First-principles data

r2SCAN ΔSCF on r2SCAN+rVV10 geometries gives a surface Ti atom (bonded to 5 N, and to F of the adsorbate; 0.1 Å below the adsorbate-free surface's top heavy atom; one of 4 alike) beside intact adsorbed TaF5 on clean TiN(100) slab (adsorbed at an areal density of 0.86/nm²) (remark: its lab check passed, but had no case like this) a Ti 2p3/2 binding energy shift relative to the substrate peak of 0.11 eV, a Ti 2p3/2 core-level shift excluding final-state screening, relative to the same line of the substrate of 0.20 eV and a final-state term of ΔEB(Ti 2p3/2) relative to the substrate peak of -0.09 eV.